Relaxed structures from a DFT study of S on As's site at the As core of the 30° Shockley partial in AlAs (F-43m)

They can include metastable forms and reference structures, such as a clean host or a free molecule. Learned potentials proposed many of the starting structures, and made any amorphous part.

The defect in the dipole's cell (Al288As287S, charge +1), relaxed in r2SCAN:
576
Lattice="21.4726 -19.6914 0.9582 20.3661 19.6914 -0.876 0 0 16.0645" pbc="T T T"
As 12.515 9.407 -0.378
Al 14.849 10.221 -0.261
Al 28.773 10.277 -0.307
As 17.21 6.134 -0.207
As 24.187 6.143 -0.169
Al 19.534 6.95 -0.172
Al 26.491 6.975 -0.221
As 19.516 9.41 -0.189
As 26.471 9.428 -0.228
Al 21.837 10.231 -0.18
As 14.877 12.691 -0.241
Al 17.213 13.504 -0.164
Al 24.169 13.518 -0.171
As 21.943 2.859 -0.089
Al 17.267 3.674 -0.137
Al 24.245 3.688 -0.108
As 21.85 12.691 -0.148
As 17.276 15.969 -0.082
As 24.213 15.976 -0.096
Al 19.616 16.803 -0.053
Al 15.098 0.401 0.043
Al 22.069 0.404 0.032
As 12.794 -0.43 0.122
Al 26.906 -2.874 0.237
Al 12.957 -2.88 0.279
As 29.341 -6.963 0.385
As 31.688 -3.611 0.385
Al 10.701 -6.13 0.488
Al 31.668 -6.11 0.479
As 10.661 -3.673 0.528
As 8.401 -6.971 0.604
Al 6.165 -2.882 0.737
Al 34.046 -2.86 0.804
As 6.362 -0.425 0.859
Al 4.061 0.416 0.938
As 41.257 -0.423 1.045
Al 38.966 0.418 1.099
As 34.246 -0.395 1.167
As 4.259 2.873 1.195
Al 6.617 3.661 1.263
As 6.663 6.131 1.357
Al 34.575 3.783 1.462
As 34.592 6.219 1.503
Al 9.005 6.92 1.547
Al 11.347 10.246 1.607
As 11.407 2.787 1.668
As 32.257 3.046 1.664
As 13.698 6.117 1.709
Al 29.948 7.029 1.66
As 29.94 9.468 1.676
Al 13.732 3.646 1.788
Al 27.699 3.708 1.843
As 20.706 6.135 1.844
As 27.66 6.16 1.779
Al 16.027 6.941 1.787
Al 23.019 6.956 1.838
As 16.019 9.408 1.76
As 22.996 9.412 1.825
Al 18.348 10.225 1.815
Al 25.308 10.236 1.79
As 18.368 12.689 1.846
As 25.309 12.688 1.825
As 18.455 2.86 1.889
As 25.412 2.862 1.904
Al 20.768 3.678 1.907
Al 20.694 13.511 1.867
As 20.748 15.973 1.947
Al 23.075 16.812 1.931
As 23.258 -0.423 2.046
As 30.122 -0.425 2.025
Al 18.6 0.406 2.029
Al 25.553 0.409 2.026
As 16.302 -0.419 2.051
Al 32.263 0.676 2.105
As 18.762 -16.814 2.19
Al 21.086 -15.985 2.156
As 21.147 -13.526 2.239
Al 23.474 -12.708 2.249
Al 21.142 -6.147 2.248
As 21.082 -3.691 2.178
Al 16.425 -2.872 2.195
Al 23.395 -2.878 2.187
Al 11.594 0.348 2.152
Al 16.541 -12.674 2.298
As 16.536 -10.226 2.325
As 23.495 -10.246 2.279
Al 18.852 -9.414 2.28
Al 25.824 -9.439 2.323
As 18.826 -6.96 2.262
As 25.816 -6.974 2.298
Al 14.18 -6.151 2.336
As 14.128 -3.702 2.279
As 28.104 -3.692 2.282
Al 30.429 -2.867 2.336
Al 11.89 -9.417 2.442
Al 28.142 -6.161 2.37
As 30.497 -10.288 2.465
As 11.872 -6.971 2.462
As 32.84 -6.959 2.515
Al 7.253 -6.176 2.639
Al 9.558 -2.849 2.626
Al 35.184 -6.177 2.716
As 7.271 -3.734 2.716
As 35.241 -3.707 2.795
Al 37.6 -2.896 2.892
As 2.868 -0.414 2.93
Al 7.497 0.408 2.929
Al 0.57 0.418 2.993
As 37.815 -0.436 3.091
Al 35.546 0.411 3.155
As 9.647 -0.527 3.258
As 7.773 2.855 3.287
As 35.682 2.875 3.424
Al 33.435 7.023 3.528
Al 10.156 3.576 3.602
As 10.174 6.069 3.586
As 12.512 9.406 3.639
Al 31.104 3.853 3.682
As 31.105 6.272 3.664
Al 12.502 6.924 3.691
Al 28.777 10.247 3.708
As 14.954 2.843 3.824
As 28.866 2.88 3.845
As 17.212 6.134 3.809
As 24.189 6.137 3.845
Al 19.534 6.95 3.845
Al 26.493 6.969 3.793
As 19.514 9.409 3.826
As 26.47 9.418 3.787
Al 14.845 10.222 3.757
Al 21.834 10.229 3.835
As 14.87 12.694 3.779
Al 24.16 13.514 3.844
As 21.946 2.857 3.925
Al 17.27 3.675 3.879
Al 24.245 3.683 3.906
As 21.843 12.688 3.868
Al 17.206 13.504 3.856
As 17.262 15.969 3.944
As 24.198 15.972 3.923
As 19.793 -0.417 4.044
Al 22.091 0.403 4.041
Al 28.958 0.419 4.023
Al 19.599 16.803 3.966
As 12.905 -0.446 4.142
As 26.687 -0.428 4.068
Al 15.175 0.392 4.074
As 22.226 -16.813 4.157
Al 17.627 -15.977 4.215
Al 24.564 -15.99 4.167
As 17.607 -3.694 4.2
As 24.578 -3.7 4.217
Al 19.911 -2.872 4.175
As 17.675 -13.52 4.291
As 24.631 -13.528 4.255
Al 19.995 -12.699 4.254
Al 26.969 -12.726 4.319
As 26.997 -10.255 4.342
As 20.006 -10.24 4.285
Al 15.378 -9.417 4.343
Al 22.328 -9.426 4.283
As 15.355 -6.969 4.33
As 22.31 -6.967 4.264
Al 24.633 -6.16 4.292
Al 17.663 -6.147 4.271
Al 12.983 -2.894 4.306
Al 26.895 -2.881 4.258
As 13.065 -10.233 4.425
Al 29.331 -9.443 4.45
As 29.342 -6.961 4.401
As 31.7 -3.616 4.399
Al 10.732 -6.215 4.517
Al 31.671 -6.115 4.493
As 8.41 -7.003 4.62
As 10.717 -3.787 4.555
Al 6.146 -2.879 4.741
Al 34.07 -2.885 4.799
As 6.259 -0.414 4.89
Al 3.99 0.426 4.979
As 41.223 -0.421 5.066
Al 38.934 0.419 5.134
Al 32.231 0.677 5.088
As 34.372 -0.436 5.154
As 4.237 2.881 5.221
Al 6.594 3.685 5.282
As 6.653 6.148 5.385
Al 34.586 3.779 5.452
As 34.593 6.216 5.517
As 32.278 3.026 5.647
Al 9.002 6.922 5.558
Al 11.345 10.248 5.623
As 11.389 2.76 5.67
As 13.691 6.102 5.721
Al 29.945 7.021 5.698
As 29.942 9.455 5.704
Al 13.727 3.627 5.794
Al 27.693 3.705 5.843
As 27.655 6.156 5.797
Al 16.022 6.933 5.801
As 16.015 9.4 5.774
As 22.991 9.406 5.84
Al 18.344 10.218 5.831
Al 25.304 10.223 5.804
As 25.297 12.672 5.837
As 18.467 2.861 5.903
As 25.408 2.86 5.922
Al 20.776 3.68 5.922
As 20.708 6.135 5.859
Al 23.02 6.952 5.852
As 18.363 12.681 5.861
Al 20.687 13.505 5.882
Al 23.051 16.807 5.942
As 30.238 -0.386 6.016
Al 18.652 0.409 6.049
As 20.732 15.966 5.961
As 16.377 -0.428 6.069
As 23.245 -0.425 6.077
Al 11.61 0.32 6.104
Al 25.536 0.406 6.064
As 18.75 -16.813 6.21
Al 21.075 -15.981 6.175
As 21.081 -3.692 6.199
Al 16.457 -2.881 6.211
Al 23.393 -2.879 6.207
As 21.143 -13.522 6.255
Al 16.542 -12.675 6.313
Al 23.471 -12.703 6.264
As 16.535 -10.227 6.345
As 23.494 -10.241 6.295
Al 18.851 -9.415 6.298
Al 25.824 -9.435 6.341
As 18.825 -6.961 6.283
As 25.82 -6.968 6.314
Al 21.14 -6.148 6.267
As 14.17 -3.728 6.288
As 28.118 -3.679 6.296
Al 30.445 -2.839 6.339
Al 14.2 -6.176 6.352
Al 28.148 -6.151 6.386
As 30.495 -10.286 6.481
Al 11.908 -9.475 6.461
As 11.913 -7.05 6.474
As 32.838 -6.956 6.534
Al 7.241 -6.21 6.641
Al 9.56 -3.033 6.605
Al 35.179 -6.169 6.738
As 7.238 -3.769 6.719
As 35.226 -3.694 6.829
Al 37.583 -2.884 6.916
As 2.805 -0.419 6.953
Al 0.532 0.424 7.009
Al 7.338 0.419 6.95
As 37.744 -0.417 7.129
As 9.524 -0.623 7.183
Al 35.463 0.468 7.223
As 7.772 2.843 7.296
As 35.662 2.912 7.452
Al 10.167 3.576 7.608
As 10.172 6.066 7.596
Al 33.438 7.006 7.555
Al 31.104 3.769 7.685
As 31.12 6.209 7.679
Al 12.504 6.923 7.701
As 12.511 9.405 7.652
Al 28.77 10.244 7.723
As 14.964 2.848 7.832
As 17.214 6.136 7.823
Al 26.489 6.961 7.812
As 19.512 9.408 7.843
As 26.466 9.411 7.803
Al 14.846 10.219 7.77
As 14.873 12.689 7.791
As 21.945 2.857 7.945
As 28.848 2.892 7.858
Al 17.279 3.678 7.889
Al 24.246 3.683 7.925
As 24.184 6.136 7.863
Al 19.536 6.95 7.859
Al 21.832 10.225 7.851
As 21.836 12.683 7.883
Al 17.207 13.502 7.87
Al 24.152 13.503 7.856
As 24.174 15.96 7.93
Al 15.215 0.4 8.047
Al 29.029 0.456 7.994
As 17.265 15.967 7.952
Al 19.6 16.803 7.984
As 12.962 -0.463 8.066
As 19.787 -0.418 8.086
As 26.744 -0.418 8.073
Al 22.082 0.403 8.074
As 22.214 -16.809 8.174
Al 17.62 -15.973 8.237
Al 24.549 -15.978 8.186
As 17.611 -3.695 8.231
As 24.585 -3.694 8.234
Al 19.913 -2.873 8.199
As 17.673 -13.515 8.31
As 24.624 -13.519 8.274
Al 19.994 -12.697 8.273
Al 26.963 -12.719 8.344
As 20.006 -10.238 8.304
Al 22.329 -9.424 8.301
As 22.313 -6.964 8.282
Al 24.636 -6.156 8.308
Al 17.664 -6.149 8.295
Al 13.017 -2.916 8.293
Al 26.904 -2.875 8.27
As 26.994 -10.25 8.363
Al 15.375 -9.424 8.367
As 15.355 -6.974 8.361
As 29.34 -6.961 8.419
As 31.688 -3.61 8.418
As 13.064 -10.247 8.467
Al 29.33 -9.443 8.467
Al 10.751 -6.304 8.5
Al 31.668 -6.108 8.511
As 10.783 -3.898 8.501
As 8.406 -7.011 8.628
Al 6.114 -2.9 8.741
Al 34.047 -2.859 8.837
As 6.143 -0.431 8.898
Al 3.905 0.441 8.992
As 41.232 -0.423 9.093
Al 38.948 0.419 9.139
As 34.251 -0.394 9.2
As 4.231 2.885 9.233
Al 6.601 3.669 9.299
As 6.653 6.135 9.403
Al 34.575 3.782 9.501
As 34.592 6.218 9.55
Al 9.002 6.914 9.574
Al 11.345 10.244 9.638
As 11.439 2.807 9.675
As 32.258 3.045 9.7
As 13.705 6.129 9.733
Al 29.948 7.021 9.696
As 29.942 9.459 9.713
As 9.582 -0.621 9.755
Al 13.76 3.666 9.802
As 27.659 6.156 9.814
Al 16.034 6.947 9.816
As 16.021 9.411 9.792
Al 18.349 10.225 9.848
Al 25.306 10.228 9.819
As 25.304 12.68 9.847
As 18.458 2.86 9.921
As 25.412 2.861 9.94
Al 20.77 3.678 9.939
Al 27.698 3.705 9.878
As 20.706 6.134 9.876
Al 23.019 6.953 9.871
As 22.993 9.408 9.856
As 18.365 12.688 9.879
Al 20.69 13.508 9.9
Al 11.782 0.381 10.014
As 20.737 15.969 9.981
Al 23.06 16.806 9.961
As 16.316 -0.419 10.105
As 23.259 -0.423 10.091
As 30.124 -0.425 10.059
Al 18.612 0.407 10.079
Al 25.554 0.408 10.064
Al 32.267 0.675 10.141
As 18.751 -16.813 10.225
Al 21.074 -15.98 10.194
As 21.085 -3.691 10.22
Al 16.446 -2.873 10.232
Al 23.397 -2.878 10.224
As 21.142 -13.522 10.274
Al 16.541 -12.675 10.336
Al 23.468 -12.703 10.286
As 23.492 -10.243 10.314
Al 18.852 -9.415 10.318
As 18.828 -6.961 10.305
As 25.814 -6.972 10.333
Al 21.143 -6.148 10.286
As 14.153 -3.712 10.315
As 28.103 -3.691 10.316
As 16.536 -10.226 10.368
Al 25.822 -9.437 10.362
Al 14.19 -6.165 10.373
Al 28.142 -6.16 10.403
Al 9.573 -3.007 10.421
Al 30.429 -2.867 10.369
As 30.495 -10.292 10.497
Al 11.901 -9.449 10.496
As 11.893 -7.013 10.524
As 32.839 -6.96 10.548
Al 7.247 -6.197 10.648
Al 35.183 -6.178 10.75
As 7.26 -3.751 10.704
As 35.239 -3.708 10.83
Al 7.505 0.389 10.783
Al 37.598 -2.898 10.93
As 2.816 -0.421 11
As 37.813 -0.438 11.136
Al 0.534 0.422 11.051
Al 35.545 0.409 11.195
As 7.822 2.808 11.29
As 35.681 2.872 11.463
Al 10.19 3.576 11.619
As 10.181 6.065 11.612
Al 33.435 7.031 11.577
Al 31.105 3.856 11.718
As 31.105 6.276 11.703
Al 12.51 6.925 11.719
As 12.513 9.407 11.67
Al 28.779 10.259 11.738
As 17.211 6.134 11.84
Al 26.494 6.974 11.826
As 26.472 9.426 11.819
Al 14.847 10.223 11.79
As 14.872 12.695 11.812
As 14.946 2.853 11.852
As 28.868 2.882 11.88
Al 17.271 3.674 11.91
Al 24.244 3.685 11.94
As 24.189 6.14 11.879
Al 19.534 6.95 11.877
As 19.516 9.41 11.859
Al 21.837 10.231 11.868
As 21.85 12.691 11.898
Al 17.208 13.504 11.891
Al 24.168 13.515 11.87
As 24.214 15.975 11.939
As 21.943 2.858 11.96
As 17.265 15.968 11.98
Al 19.604 16.802 12.006
As 12.798 -0.438 12.13
As 19.781 -0.416 12.099
As 26.69 -0.427 12.104
Al 15.108 0.403 12.08
Al 22.083 0.404 12.085
Al 28.96 0.42 12.057
As 22.219 -16.81 12.193
Al 24.557 -15.985 12.207
Al 19.908 -2.871 12.216
Al 17.624 -15.978 12.253
As 17.676 -13.52 12.328
As 24.627 -13.525 12.294
Al 19.995 -12.699 12.292
As 20.007 -10.241 12.322
Al 22.328 -9.426 12.32
As 22.312 -6.967 12.301
Al 24.634 -6.158 12.327
Al 17.661 -6.143 12.312
As 17.602 -3.688 12.25
As 24.579 -3.699 12.253
Al 12.975 -2.89 12.305
Al 26.896 -2.88 12.292
Al 26.968 -12.729 12.364
As 26.997 -10.257 12.38
Al 15.376 -9.41 12.386
As 15.35 -6.96 12.38
As 29.342 -6.963 12.434
As 31.699 -3.618 12.432
As 13.063 -10.222 12.492
Al 29.331 -9.447 12.482
Al 10.708 -6.156 12.515
Al 31.671 -6.117 12.526
As 10.675 -3.692 12.5
As 8.404 -6.985 12.644
Al 6.165 -2.882 12.745
Al 34.068 -2.887 12.834
As 6.377 -0.419 12.849
Al 4.065 0.415 12.972
As 41.223 -0.425 13.129
Al 32.231 0.678 13.122
As 34.369 -0.438 13.191
Al 38.935 0.418 13.182
As 4.267 2.871 13.239
Al 6.634 3.641 13.305
As 6.668 6.115 13.412
Al 34.586 3.779 13.488
As 34.596 6.216 13.556
Al 9.008 6.915 13.59
As 11.393 2.778 13.714
As 32.279 3.026 13.682
Al 29.946 7.039 13.731
As 29.939 9.479 13.739
Al 11.347 10.246 13.656
Al 13.735 3.639 13.832
As 13.692 6.109 13.754
As 27.658 6.166 13.83
Al 16.025 6.935 13.834
As 16.019 9.402 13.807
Al 25.312 10.241 13.837
As 18.454 2.861 13.938
Al 27.695 3.713 13.875
As 20.707 6.136 13.892
Al 23.021 6.958 13.885
As 22.999 9.415 13.873
Al 18.349 10.221 13.864
As 18.373 12.685 13.894
As 25.314 12.697 13.868
Al 20.7 13.51 13.915
As 30.239 -0.386 14.049
As 25.41 2.864 13.955
Al 20.768 3.678 13.956
As 20.761 15.971 13.993
Al 23.089 16.81 13.974
As 16.279 -0.414 14.108
As 23.247 -0.423 14.111
Al 11.639 0.358 14.145
Al 18.588 0.407 14.083
Al 25.538 0.41 14.097
As 18.752 -16.814 14.246
Al 21.078 -15.983 14.213
As 21.081 -3.691 14.235
Al 16.421 -2.868 14.244
Al 23.393 -2.878 14.241
As 21.144 -13.524 14.291
Al 16.543 -12.673 14.349
Al 23.471 -12.704 14.303
As 23.495 -10.243 14.33
Al 18.852 -9.414 14.333
As 18.826 -6.96 14.319
As 25.821 -6.968 14.347
Al 21.141 -6.148 14.301
As 14.119 -3.69 14.328
As 28.12 -3.68 14.329
As 16.537 -10.225 14.381
Al 25.825 -9.434 14.375
Al 28.149 -6.152 14.418
Al 14.175 -6.143 14.387
Al 30.446 -2.839 14.372
S 9.557 -0.607 14.407
As 30.498 -10.292 14.512
Al 11.885 -9.398 14.503
As 11.861 -6.945 14.522
As 32.838 -6.959 14.567
Al 9.559 -2.909 14.562
Al 7.258 -6.17 14.673
As 7.264 -3.715 14.741
Al 35.18 -6.17 14.772
As 35.227 -3.695 14.862
Al 7.526 0.376 14.918
Al 37.585 -2.886 14.95
As 2.898 -0.417 14.975
Al 0.598 0.417 15.041
As 37.741 -0.42 15.168
Al 35.461 0.466 15.258
As 7.827 2.807 15.324
As 35.665 2.908 15.484
As 10.179 6.075 15.633
Al 33.432 7.026 15.58
Al 10.188 3.591 15.669
Al 31.104 3.775 15.716
As 31.12 6.217 15.709
Al 12.509 6.926 15.741
As 14.944 2.852 15.875
As 28.849 2.896 15.889
Al 29.03 0.459 16.025
As 19.768 -0.417 16.101
As 26.747 -0.417 16.103
As 22.237 -16.813 16.202
Al 24.576 -15.994 16.213
Al 19.899 -2.871 16.227
Al 17.623 -15.974 16.27
As 17.676 -13.517 16.342
As 24.635 -13.531 16.303
Al 19.996 -12.698 16.307
As 20.009 -10.24 16.335
Al 22.331 -9.425 16.334
As 22.315 -6.965 16.314
Al 24.638 -6.155 16.34
Al 17.654 -6.143 16.322
As 17.591 -3.689 16.255
As 24.587 -3.694 16.265
Al 26.973 -12.729 16.367
As 26.998 -10.258 16.39
Al 15.371 -9.41 16.395
As 15.342 -6.96 16.385
As 13.054 -10.22 16.485
Al 29.332 -9.446 16.497
